Calculations on an O vacancy with added N near the interface of amorphous Al2O3 on amorphous InGaZnO4 (6.6 Å into the amorphous InGaZnO4 from interface 2) with r2SCAN (remark: one site in one model; a lower structure may be missing; the defect moves or rebonds away from this site; includes a wider rearrangement of the stack; an unsure charge correction; not checked against measurements) yield a reaction energy of passivation with N2 as the atomic reservoir, E_F at midgap of amorphous InGaZnO4 (negative if exothermic) of 0.97 eV and an E_reaction (passivation by NH3, −3/2 H2) at E_F = E_midgap of a-InGaZnO4, negative for exothermic of 1.96 eV.
Calculations on an O atom (bonded to 1 Ga and 2 Zn; 3.13 Å from the defect) at an O vacancy (charge +2; the missing O was bonded to 1 Ga and 3 Zn; nearest metals Zn at 2.0 Å, Zn at 2.0 Å, Ga at 2.2 Å, Zn at 2.8 Å and Ga at 3.0 Å) in In-Ga-Zn oxide (amorphous, 1:3:6 metal atomic ratio) with HSE06 on r2SCAN geometries (remark: such values missed their lab check; a learned potential made the glass; includes a lasting rearrangement of the glass; the sign means little, as η is near 1) yield a ¹⁷O C_Q of -5.67 MHz.
With RPBE//rev-vdW-DF2, we obtain for the elementary step cyclo[C(CH3)(SiH)CHCHCHCH]* → cyclo[C(CH3)(Si)CHCHCHCH]* + H* on ScSi(010) (Sc/Si termination, lattice parameters c < a < b) (remark: not checked against measurements) a reaction energy relative to isolated adsorbed species, without coadsorbate interactions of -0.20 eV.
Calculations on a Ga atom (in C2H6GaN; bonded to N, and to 2 O of the surface) of the adsorbed product of the step O-Ga(NMe2)2* + H → O-Ga(NMe2)* + HNMe2 (earlier: Ga(NMe2)3 monomer binds at O-H and loses NMe2 as HNMe2) on (101) surface of α-cristobalite SiO2 with a single-silanol density of 4.9 nm⁻² (coverage = 0.61/nm2) with r2SCAN on r2SCAN+rVV10 geometries (remark: the product may have lower forms) yield a ground-state Bader charge of Ga of 1.18 e, a q_Bader(Ga) with the core hole (hole charge included) of 1.53 e, an on-site spin magnetic moment μ_s of Ga (ground state, no core hole) of 0.32 μ_B, a m_spin at the Ga site (core hole present) of 0.18 μ_B and a change in adsorbate Bader electron population from the ground state to the core-hole state (overestimates electron transfer) of 0.28.
Calculations on a C substitutional on O adjacent to a Sn substitutional on Ga in monoclinic gallium sesquioxide (charge -1, on the O site with 4 Ga at 1.87 to 2.07 Å and the Ga site with 6 O at 1.94 to 2.07 Å, atom: Ga with 1 C at 1.93 Å and 5 O at 1.93 to 2.43 Å, 1.9 Å from the defect) with PBEsol ΔSCF on r2SCAN geometries (remark: such values missed their lab check, which had only other elements) yield a Ga 2p XPS chemical shift vs. the equivalent site in the defect-free crystal of -0.98 eV and a Ga 2p binding energy minus its site-averaged value in the defect-free lattice of -1.04 eV.
With optB88-vdW//rev-vdW-DF2, we obtain for the dissociation of adsorbed N2O into adsorbed NO and N on Ru(0001) with 1.9 preadsorbed Cp ligands per nm² (1.59 nm² surface supercell) (remark: the same calculation in rev-vdW-DF2 missed its lab check on clean surfaces' barriers; the clean surface's value is doubtful; the clean surface's cell may differ in width) a ΔE_a,app (covered − clean), with gas-phase reference states of -0.20 eV.
Calculations on intact adsorbed AlMeCl2 on clean Cu(111) surface (coverage = 1.14/nm2) with r2SCAN on r2SCAN+rVV10 geometries yield a work function (WF) of the surface with the adsorbed species of 4.95 eV.
With HSE06 ΔSCF on r2SCAN+rVV10 geometries, we obtain for a C atom (bonded to 3 H and C; one of 9 alike) of intact adsorbed Ta(NtBu)(NEt2)3 on amorphous Al2O3 with 7.2 OH groups/nm² (coverage = 0.45/nm2) (remark: its lab check passed, but had no case like this; one small patch, and a learned potential made the glass; the surface is metastable, as it has a lower form; at best metastable, as a reacted form is lower) a C 1s core ionization energy (relative to the vacuum level of the surface with no adsorbate, calibrated using one experimental peak) of 289.48 eV.
Calculations on the transition state for diffusion of F into the Mo(100) surface (1.3 F atoms/nm², between its most stable site up to 2.15 Å deep and that 2.15 to 4.3 Å deep) with rev-vdW-DF2 yield a maximum host-atom displacement of 0.45 Å and a deformation energy E_def of the host lattice of 2.35 eV.
Calculations on a Hf atom (bonded to 7 O at 2.02 to 2.36 Å; 1.7 Å from the defect's centre; 0.6 Å into the amorphous HfO2 from the interface) at an O vacancy (charge +2; 0.5 Å into the amorphous HfO2 from the interface) in a stack of a-HfO2-coated a-Al2O3 with HSE06 ΔSCF (remark: atoms' shifts narrowly missed their lab check; one small model of the interface; includes a wider rearrangement of the stack; atoms move off their sites; the frozen core made Hf's shifts 21% too large in test molecules) yield a hafnium 4f binding energy minus its average over the interior of the amorphous HfO2 lacking the defect of 0.77 eV.
Calculations on a C substitutional on O adjacent to a Sc substitutional on Hf in hafnium(IV) oxide in Pca2_1, no. 29 (charge 0, spin 1/2, on the O site with 3 Hf at a mean 2.10 Å, about C1 symmetry, nucleus: O with 1 C at 1.42 Å, 1 Sc at 2.06 Å and 1 Hf at 2.14 Å, 1.42 Å from the atom with the most spin) with r2SCAN on HSE06 geometries (remark: this charge is never the stable one; the electron may be partly the host's own) yield a quadrupolar coupling constant χ of oxygen-17 of -7.54 MHz and an integrated spin magnetization in the atom's Voronoi volume of 0.118 electrons.
With ωB97M-V/SMD//B3LYP-D4, we obtain for the aqueous cleavage of the Ti-N bond of Ti(OH)3-NHTi(OH)3 (a cluster model of the oxidised surface of a nitride of Ti) by H2SO4 (3 further explicit waters, etchant at 1 mol/L, its parts already together, a path on which the metal first binds the new group) (remark: this method missed its lab check; the metal has fewer neighbors than in many solids, so may react far more easily than its film; the metal may hold too few waters; ωB97M-V's barriers on metals are below measured ones; forms with a further bridge, which can be much lower, were left out) a Gibbs energy of activation at 25 °C taken as the largest increase from the reactants or any preceding minimum of 29.5 kJ/mol and a log10(k_Eyring/s⁻¹) per bond at 25 °C with 1 mol/L pre-associated etchant of 7.6.
Calculations on a Ce substitutional on Zr in polar orthorhombic zirconium(IV) oxide with HSE06 (remark: this charge state isn't settled) yield a nearest-neighbour Ce–O distance, charge state +2 of 2.10 Å and a Δr(Ce) from the lattice site, q = +2 of 0.17 Å.
With PBE0-D3(BJ) on r2SCAN+rVV10 geometries, we obtain for one Ne atom in MgAl2O4 (amorphous) (at one cell's bottleneck, in a ring of 5 Al and 5 O atoms, centred 1.16 Å from the nearest atom of the undisturbed glass, closest contact Ne to Al 2.15 Å) (remark: not checked against measurements; a learned potential made the glass; bonds of the glass change) a percolation barrier for permeation through the glass, measured from the free gas of 2.90 eV and an overall diffusion barrier along the optimal minimum-energy path (MEP) through the glass, referenced to the lowest-energy site of 2.36 eV.
With PBEsol on r2SCAN geometries, we obtain for Ir_i in amorphous Y2O3 (charge state q = +1, arithmetic mean over cells) (remark: not checked against measurements; a learned potential made the glass; a lower path may be missing) an energy barrier to migrate 10 Å from the most stable site of 3.69 eV.
With r2SCAN on HSE06 geometries, we obtain for a S substitutional on As adjacent to the H interstitial in gallium monoarsenide (charge +1, spin 1/2, about C3v symmetry, nucleus: Ga with 4 As at 2.44 to 2.45 Å, 5.86 Å from the atom with the most spin, mean of 3 alike) (remark: this charge is never the stable one; the isotropic part lacks core polarization; in a test radical the isotropic part was over 25% off the all-electron value) an A_iso(⁶⁹Ga) of 21.4 MHz and a ⁶⁹Ga anisotropic hyperfine parameter b (A∥ = a + 2b) of 1.46 MHz.